Within DFT-PBEsol, RhPdCuGa (space group F-43m) is found to have a total magnetic moment per atom of 0.00 μ_B/atom.
Within DFT (r2SCAN), tetragonal LaRuIrBe2 (space group I4mm) is found to have a total magnetic moment per atom of 0.00 μ_B/atom.
Within r²SCAN+rVV10, tetragonal SrSbI (space group P4/nmm) is found to have a total magnetic moment per atom of 0.00 μ_B/atom.
Within DFT (r2SCAN), trigonal CsY3Zn4Te2 (space group P-3m1) (remark: the magnetic order is undecided) is found to have a total magnetic moment per atom of 0.03 μ_B/atom.
Within r²SCAN+rVV10, rhombohedral RbPd2Se3 (space group R-3m) is found to have a total magnetic moment per atom of 0.00 μ_B/atom.
cubic Y2C (space group Fd-3m) was studied in r²SCAN+rVV10, where its total magnetic moment per atom equals 0.16 μ_B/atom.
rhombohedral LiSnSb (space group R3m) was studied in DFT (r2SCAN), where its total magnetic moment per atom equals 0.00 μ_B/atom.
Within r²SCAN+rVV10, cubic HgAl2O4 (space group Fd-3m) is found to have a total magnetic moment per atom of 0.00 μ_B/atom.
Within r²SCAN+rVV10, KTlWO4 (space group C2/c) is found to have a total magnetic moment per atom of 0.00 μ_B/atom.
trigonal Rh2IrH (space group P-3m1) was studied in DFT (r2SCAN), where its total magnetic moment per atom equals 0.00 μ_B/atom.
Within r²SCAN+rVV10, orthorhombic K4ZrTe3Se (space group Pnma) is found to have a total magnetic moment per atom of 0.00 μ_B/atom.
Within DFT (r2SCAN), tetragonal SmB2C2 (space group P4/mbm) (remark: 4f moments left out) is found to have a total magnetic moment per atom of 0.00 μ_B/atom.
Within DFT (r2SCAN), orthorhombic Y3Si2C2 (space group Cmmm) is found to have a total magnetic moment per atom of 0.00 μ_B/atom.
Tl4BSe3Cl (space group R3m) was studied in DFT (r2SCAN), where its total magnetic moment per atom equals 0.00 μ_B/atom.
Within DFT (r2SCAN), SrPd5 (space group P6/mmm) is found to have a total magnetic moment per atom of 0.00 μ_B/atom.
Within DFT (r2SCAN), KScSe2 (space group R-3m) is found to have a total magnetic moment per atom of 0.00 μ_B/atom.